## In<sub>6</sub>GaSb<sub>7</sub> (space group R3m, no. 160), under biaxial strain of -1.6% in the (0001) plane
r²SCAN results
remark: doubtful
electronic density of states near the Fermi level (within about 0.4 eV): 0.030 states/eV per atom